Computed values

| compound | system | theory | remark | a<sub>iso</sub> for ⁶⁹Ga [MHz] | principal hyperfine parameter A<sub>ii</sub>(⁶⁹Ga), smallest by absolute value [MHz] | principal ⁶⁹Ga HFCC (middle in magnitude) [MHz] | principal value of A(⁶⁹Ga) with the largest magnitude [MHz] |
|---|---|---|---|---|---|---|---|
| a-InGaO (In:Ga = 1:1) | Ga atom (neighbours O at 1.83, 1.84, 1.86 and 1.88 Å; nearest metal In at 2.99 Å; 5.71 Å from the defect) at interstitial H (charge 0; as a hydroxyl; nearest metals Ga at 2.4 Å, Ga at 2.6 Å, In at 2.7 Å, In at 2.8 Å and Ga at 2.8 Å) | HSE06 on r2SCAN geometries | not checked against measurements; a learned potential made the glass; this method's Ga and In couplings were 30 to 70% too small in two measured radicals; the isotropic part lacks core polarization; this form is never the stable one in HSE06 | 43.1 | 40.6 | 40.7 | 47.9 |
| amorphous indium gallium zinc oxide with an atomic ratio of In:Ga:Zn = 1:3:2 | Ga atom (neighbours O at 1.84, 1.84 and 1.90 Å; H at 1.55 Å; nearest metal Ga at 2.81 Å; 1.55 Å from the defect) at an O vacancy holding one H (charge 0; as H on metal; the missing O was bonded to 3 Ga; nearest metals Ga at 1.7 Å, Ga at 2.0 Å, Ga at 2.1 Å, Ga at 3.4 Å and Ga at 3.6 Å) | LAK on r2SCAN geometries | not checked against measurements; a learned potential made the glass; the isotropic part lacks core polarization; this form is never the stable one in HSE06 | 361 | 345 | 346 | 394 |
| amorphous Ga<sub>2</sub>O<sub>3</sub> | Ga atom (neighbours O at 1.85, 1.86, 1.89, 1.95 and 2.31 Å; nearest metal Ga at 2.96 Å; 2.68 Å from the defect) at interstitial H (charge 0; as unbonded H; nearest metals Ga at 2.4 Å, Ga at 2.4 Å, Ga at 2.5 Å, Ga at 2.7 Å and Ga at 3.0 Å) | DFT-r2SCAN | a learned potential made the glass; this method's Ga and In couplings were 30 to 70% too small in two measured radicals; the isotropic part lacks core polarization; this form is never the stable one in HSE06 | -25.9 | -25.3 | -25.8 | -26.7 |
| amorphous indium gallium zinc oxide with an atomic ratio of In:Ga:Zn = 1:3:6 | Ga atom (neighbours O at 1.86, 1.87 and 1.93 Å; nearest metal Zn at 3.03 Å; 1.75 Å from the defect) with the most spin in its sphere at an O vacancy (charge +1; the missing O was bonded to 2 Ga and 1 Zn; nearest metals Ga at 1.7 Å, Zn at 2.6 Å, Zn at 3.1 Å, Ga at 3.2 Å and Zn at 3.5 Å) | DFT-r2SCAN | not checked against measurements; a learned potential made the glass; this method's Ga and In couplings were 30 to 70% too small in two measured radicals; the isotropic part lacks core polarization; this form is never the stable one in HSE06 | 3283 | 3207 | 3207 | 3434 |
| amorphous Ga-Zn oxide (Ga:Zn = 1:1) | Ga atom (neighbours O at 1.82, 1.84, 1.84 and 1.88 Å; nearest metal Zn at 3.01 Å; 4.8 Å from the defect) at an O vacancy (charge +1; the missing O was bonded to 2 Ga and 1 Zn; nearest metals Ga at 1.8 Å, Zn at 2.2 Å, Ga at 2.9 Å, Zn at 2.9 Å and Ga at 3.2 Å) | HSE06 on r2SCAN geometries | not checked against measurements; a learned potential made the glass; this method's Ga and In couplings were 30 to 70% too small in two measured radicals; the isotropic part lacks core polarization; this form is never the stable one in HSE06 | 46.0 | 43.1 | 43.6 | 51.2 |
| a-GaZnO (Ga:Zn = 5:1) | Ga atom (neighbours O at 1.81, 1.84 and 1.86 Å; nearest metal Ga at 2.84 Å; 1.74 Å from the defect) with the most spin in its sphere at an O vacancy holding one H (charge 0; as H on metal; the missing O was bonded to 3 Ga; nearest metals Ga at 1.6 Å, Ga at 1.7 Å, Ga at 1.9 Å, Zn at 3.2 Å and Ga at 3.3 Å) | LAK on r2SCAN geometries | not checked against measurements; a learned potential made the glass; the isotropic part lacks core polarization; this form is never the stable one in HSE06 | 1684 | 1617 | 1618 | 1817 |
| amorphous indium gallium zinc oxide with an atomic ratio of In:Ga:Zn = 1:4:1 | Ga atom (neighbours O at 1.86, 1.95, 2.00, 2.05, 2.08 and 2.10 Å; nearest metal Zn at 2.82 Å; 4.76 Å from the defect) at an O vacancy (charge +1; the missing O was bonded to 1 In and 2 Ga; nearest metals Ga at 1.8 Å, Ga at 2.0 Å, In at 3.1 Å, Ga at 3.2 Å and Zn at 3.3 Å) | DFT-r2SCAN | not checked against measurements; a learned potential made the glass; this method's Ga and In couplings were 30 to 70% too small in two measured radicals; the isotropic part lacks core polarization; this form is never the stable one in HSE06 | 86.9 | 84.6 | 84.7 | 91.5 |
| a-GaZnO (Ga:Zn = 1:2) | Ga atom (neighbours O at 1.83, 1.86, 1.87 and 1.91 Å; nearest metal Zn at 2.84 Å; 3.62 Å from the defect) at an O vacancy (charge +1; the missing O was bonded to 1 Ga and 2 Zn; nearest metals Zn at 1.6 Å, Ga at 1.8 Å, Zn at 2.4 Å, Ga at 3.2 Å and Zn at 3.4 Å) | LAK on r2SCAN geometries | not checked against measurements; a learned potential made the glass; the isotropic part lacks core polarization; this form is never the stable one in HSE06 | -20.2 | -19.0 | -20.2 | -21.4 |
| a-InGaO (In:Ga = 1:5) | Ga atom (neighbours O at 1.80, 1.85 and 1.87 Å; nearest metal Ga at 2.90 Å; 1.66 Å from the defect) at an O vacancy (charge +1; the missing O was bonded to 3 Ga; nearest metals Ga at 1.7 Å, Ga at 1.9 Å, Ga at 2.2 Å, Ga at 3.4 Å and Ga at 3.5 Å) | DFT-r2SCAN | not checked against measurements; a learned potential made the glass; this method's Ga and In couplings were 30 to 70% too small in two measured radicals; the isotropic part lacks core polarization; this form is never the stable one in HSE06 | 947 | 896 | 900 | 1044 |
| a-InGaZnO<sub>4</sub> (cooling rate 270 K/ps) | Ga atom (neighbours O at 1.83, 1.85, 1.87 and 1.93 Å; nearest metal Zn at 3.19 Å; 2.29 Å from the defect) at interstitial H (charge 0; as H on metal; nearest metals Zn at 1.8 Å, Ga at 2.3 Å, Zn at 2.4 Å, Ga at 2.5 Å and Ga at 3.3 Å) | DFT-r2SCAN | a learned potential made the glass; the structure isn't a minimum in HSE06; this method's Ga and In couplings were 30 to 70% too small in two measured radicals; the isotropic part lacks core polarization; this form is never the stable one in HSE06 | -58.6 | -56.8 | -58.6 | -60.3 |
| amorphous indium gallium zinc oxide with an atomic ratio of In:Ga:Zn = 3:1:2 | Ga atom (neighbours O at 1.80, 1.85 and 1.87 Å; nearest metal Zn at 2.78 Å; 1.67 Å from the defect) with the most spin in its sphere at an O vacancy (charge +1; the missing O was bonded to 2 In and 1 Ga; nearest metals Ga at 1.7 Å, In at 2.2 Å, In at 2.4 Å, Ga at 3.2 Å and Zn at 3.4 Å) | DFT-r2SCAN | not checked against measurements; a learned potential made the glass; it may ionize in a larger cell; this method's Ga and In couplings were 30 to 70% too small in two measured radicals; the isotropic part lacks core polarization; this form is never the stable one in HSE06 | 1204 | 1145 | 1149 | 1317 |
| a-GaZnO (Ga:Zn = 2:1) | Ga atom (neighbours O at 1.89, 1.89, 1.99, 2.04 and 2.06 Å; nearest metal Ga at 2.82 Å; 2.1 Å from the defect) at an O vacancy holding one H (charge 0; as H on metal; the missing O was bonded to 2 Ga and 2 Zn; nearest metals Ga at 1.9 Å, Zn at 2.1 Å, Ga at 2.1 Å, Zn at 3.2 Å and Ga at 3.2 Å) | LAK on r2SCAN geometries | not checked against measurements; a learned potential made the glass; the isotropic part lacks core polarization; this form is never the stable one in HSE06 | 51.1 | 46.6 | 47.2 | 59.6 |
| amorphous In-Ga-Zn oxide (In:Ga:Zn = 2:3:1) | Ga atom (neighbours O at 1.88, 1.89 and 1.90 Å; nearest metal Ga at 3.02 Å; 2.08 Å from the defect) with the most spin in its sphere at an O vacancy holding two H (charge +1; as H2; the missing O was bonded to 1 In, 2 Ga and 1 Zn; nearest metals Ga at 2.1 Å, Ga at 2.3 Å, In at 2.4 Å, Zn at 2.8 Å and Ga at 3.4 Å) | HSE06 on r2SCAN geometries | not checked against measurements; a learned potential made the glass; this method's Ga and In couplings were 30 to 70% too small in two measured radicals; the isotropic part lacks core polarization; this form is never the stable one in HSE06 | 2476 | 2406 | 2407 | 2614 |
| amorphous indium gallium zinc oxide with an atomic ratio of In:Ga:Zn = 1:2:1 | Ga atom (neighbours O at 1.87, 1.88, 1.89, 1.94 and 2.11 Å; nearest metal Ga at 2.92 Å; 3.05 Å from the defect) at interstitial H (charge 0; as H on metal; nearest metals Ga at 1.7 Å, Ga at 2.7 Å, In at 2.9 Å, Ga at 3.0 Å and Ga at 3.1 Å) | HSE06 on r2SCAN geometries | a learned potential made the glass; this method's Ga and In couplings were 30 to 70% too small in two measured radicals; the isotropic part lacks core polarization; this form is never the stable one in HSE06 | -7.9 | -6.8 | -8.2 | -8.6 |
| amorphous indium gallium zinc oxide with an atomic ratio of In:Ga:Zn = 2:1:2 | Ga atom (neighbours O at 1.89, 1.90 and 1.91 Å; nearest metal Zn at 3.02 Å; 1.78 Å from the defect) with the most spin in its sphere at an O vacancy (charge +1; the missing O was bonded to 3 In and 1 Ga; nearest metals Ga at 1.8 Å, In at 2.4 Å, In at 2.4 Å, In at 2.5 Å and Ga at 3.6 Å) | HSE06 on r2SCAN geometries | not checked against measurements; a learned potential made the glass; this method's Ga and In couplings were 30 to 70% too small in two measured radicals; the isotropic part lacks core polarization; this form is never the stable one in HSE06 | 2340 | 2267 | 2269 | 2483 |
| a-GaZnO (Ga:Zn = 1:5) | Ga atom (neighbours O at 1.84, 1.85 and 1.87 Å; nearest metal Zn at 2.91 Å; 1.74 Å from the defect) with the most spin in its sphere at an O vacancy (charge +1; the missing O was bonded to 1 Ga and 3 Zn; nearest metals Ga at 1.7 Å, Zn at 1.9 Å, Zn at 2.5 Å, Zn at 2.7 Å and Ga at 3.2 Å) | DFT-r2SCAN | not checked against measurements; a learned potential made the glass; this method's Ga and In couplings were 30 to 70% too small in two measured radicals; the isotropic part lacks core polarization; this form is never the stable one in HSE06 | 2019 | 1949 | 1951 | 2158 |
| amorphous indium gallium zinc oxide with an atomic ratio of In:Ga:Zn = 1:1:4 | Ga atom (neighbours O at 1.82, 1.84, 1.87 and 1.93 Å; nearest metal Zn at 2.98 Å; 4.17 Å from the defect) at an O vacancy (charge +1; the missing O was bonded to 1 In, 1 Ga and 1 Zn; nearest metals Ga at 1.7 Å, In at 2.1 Å, Zn at 2.4 Å, In at 3.5 Å and In at 3.5 Å) | HSE06 on r2SCAN geometries | not checked against measurements; a learned potential made the glass; it may ionize in a larger cell; this method's Ga and In couplings were 30 to 70% too small in two measured radicals; the isotropic part lacks core polarization; this form is never the stable one in HSE06 | 58.9 | 56.4 | 56.5 | 63.9 |